Calculated properties

The neutral v(Zr) defect in a sheet of TiZr2Se6 (cell size N_atoms = 36) was studied in r²SCAN (remark: doubtful: the moment doesn't fit the electron count, so bands are partly filled on this k-mesh), where its total magnetization of the cell equals 1.635 μB and its largest local magnetic moment (spin contribution) equals 0.175 μB.